DFT results

## pristine W(110), reaction HfCp(OMe)3 → Hf(C5H5)(OMe)2* + OMe* (HfCp(OMe)3 = (cyclopentadienyl)trimethoxohafnium) at a full inhibitor layer of (dimethylamino)trimethylsilane (bound by SiMe3(NMe2) → SiC5H14N* + ½ H2; 2.0 per nm²), 1.48 nm² cell
rev-vdW-DF2//r2SCAN+rVV10 results
remark: not checked against measurements; from a constrained structure, not a true saddle; its electronic state is in doubt; the inhibitors move aside, over an unknown barrier
transition-state energy (relative to the separated reactants): 1.47 eV
activation barrier (from the adsorbed state): 2.06 eV
shift of the transition-state energy by the inhibitor (inhibited less uninhibited surface, each at its best site): 4.24 eV

## amorphous HfO2 with 6.7 OH per nm², reaction O-H* + Hf(MeCp)2Me(OMe) → O-Hf(MeCp)2Me* + MeOH (Hf(MeCp)2Me(OMe) = methoxo(methyl)bis(methylcyclopentadienyl)hafnium) at a full inhibitor layer of bis(dimethylamino)dimethylsilane (bound by SiMe2(NMe2)2 + H* → SiC4H12N* + C2H7N; 1.7 per nm²), less one molecule per cell,, 1.19 nm² cell
rev-vdW-DF2//r2SCAN+rVV10 results
remark: not checked against measurements; one patch of a glass that a learned potential made
transition-state energy (relative to the separated reactants): -0.11 eV
activation barrier (from the adsorbed state): 1.11 eV
shift of the transition-state energy by the inhibitor (inhibited less uninhibited surface, each at its best site): 0.37 eV
reaction energy (from the separated reactants to the separated products): -0.03 eV

## non-crystalline Al2O3 with 7.2 surface OH groups per square nanometer, reaction MoF6 → MoF5* + F* at a full inhibitor layer of butylphosphonic acid (bound by BuPO3H2 + OH* → PC4H10O3* + H2O; 5.4 per nm²), less one molecule per cell,, 1.11 nm² cell
r2SCAN+rVV10 results
remark: not checked against measurements; a higher saddle may lie on the way; an unconfirmed saddle; one patch of a glass that a learned potential made; the reference layer relaxed to a lower form; the slab has a lower form
transition-state energy (relative to the separated reactants): 0.03 eV
activation barrier (from the adsorbed state): 1.01 eV
shift of the transition-state energy by the inhibitor (inhibited less uninhibited surface, each at its best site): 1.83 eV

## pristine Ru(0001), reaction Hf(NMe2)4 → C8H23HfN4* + H* (by C-H scission; Hf(NMe2)4 = tetrakis(dimethylamido)hafnium) at a full inhibitor layer of trimethylamine (bound by NMe3 → C3H8N* + ½ H2; 3.2 per nm²), less one molecule per cell,, 1.57 nm² cell
optB88-vdW//r2SCAN+rVV10 results
remark: not checked against measurements
transition-state energy (relative to the separated reactants): -0.29 eV
activation barrier (from the adsorbed state): 0.89 eV
shift of the transition-state energy by the inhibitor (inhibited less uninhibited surface, each at its best site): 2.44 eV
reaction energy (from the separated reactants to the adsorbed products): -0.88 eV

## amorphous SiO2, reaction Si-O + H2 → Si-H + H-O of one molecule with one Si-O bond, at one 1.65 Å bond picked for a low transition state, with the attacked Si bonded to 4 O, and the leaving O to 2 Si at an angle of 157° to the bond
PBE0-D3(BJ) on r2SCAN+rVV10 geometries results
remark: barely checked against measurements; a learned potential made the glass; probably about 0.2 eV too low, to judge by coupled cluster on molecules
transition-state energy (relative to the free gas and the empty glass): 1.93 eV
activation barrier (from the molecule's lowest state beside the bond): 1.87 eV

## amorphous Si3N4 film surface with NH2 and NH site densities of 4.3 and 4.3 nm⁻², respectively, reaction [C6H5O]* + MoO2Cl2 → Cl* + [C6H5O]MoO2Cl at a full inhibitor layer of phenol (bound by phenol → C6H5O* + H*; 1.7 per nm²), 1.16 nm² cell
rev-vdW-DF2//r2SCAN+rVV10 results
remark: not checked against measurements; its edge-sharing tetrahedra may be unusually reactive; one patch of a glass that a learned potential made; the slab has a lower form
transition-state energy (relative to the separated reactants): 0.75 eV
activation barrier (from the adsorbed state): 1.93 eV
reaction energy (from the separated reactants to the adsorbed products): -0.42 eV
reaction energy (from the separated reactants to the separated products): 0.42 eV